First-principles data

At the HISS level, the Be–H complex (Be_{C}–H_{i}) in diamond (carbon) (net spin 1 μB at charge 0 and 0 μB at charge -1) (remark: such barriers missed their lab check, and real ones can be far lower) shows a hole capture barrier from Marcus theory (initial charge state -1) of 0.24 eV. At the HISS level, the B–vacancy complex (B_{C}–V_{Si}) in 4H-silicon carbide (on the hexagonal site of Si and the quasi-cubic site of C, net spin 2 μB at charge -1 and 1 μB at charge -2) (remark: the same atoms are lower as another defect; such barriers missed their lab check, and real ones can be far lower) shows an E_b (Marcus), electron capture, q = -1 of 0.15 eV.